At the PBEsol level, a (0 0 1) slab of TiTa5W6 (space group No. 71) (6.8 Å film) shows a surface energy of 3.14 J/m2.
According to r²SCAN, a (0 1 0) slab of TaNbMoP3 (space group No. 8) (9.8 Å film) has a surface energy of 2.55 J/m2.
At the EAM (force field) level, a (1 1 0) slab of MgPd8 (space group No. 139) (11.7 Å film) shows a surface energy of 1.79 J/m2.
At the r²SCAN level, the (100) surface of Fe8Pt (space group I4/mmm) (4.3 Å film) (remark: doubtful: it includes the strain energy of another functional's geometry) shows a surface energy of 2.53 J/m2.